First-principles data

DFT-LDA run on monoclinic In4TeSe2S in Pm (remark: doubtful: it includes the strain energy of another functional's geometry) finished: formation energy = -0.4 eV/atom
GGA-PBE run on delta-Ni2Al3 in P-3m1 finished: formation energy = -0.6 eV/atom [experimental value: formation enthalpy -67.5 kcal/mol (298 K)]
GGA-PBEsol run on rhombohedral RuNi in R-3m finished: formation energy = 0.2 eV/atom
PET-MAD-S 1.6 (machine-learned potential) run on tetragonal Ba4Sr in I4/m finished: formation energy = 0.0 eV/atom
SevenNet-0+D3(BJ) (machine-learned potential) run on In4Si3GeO14 in R-3m finished: formation energy = -2.1 eV/atom
GGA-PBEsol run on rhombohedral Sn4GeSeTe4 in R3m finished: formation energy = -0.3 eV/atom
GGA-PBE run on rhombohedral PbCdTe2 in R-3m finished: formation energy = -0.3 eV/atom
GGA-PBEsol run on CaAl2SnO6 in R-3 finished: formation energy = -2.7 eV/atom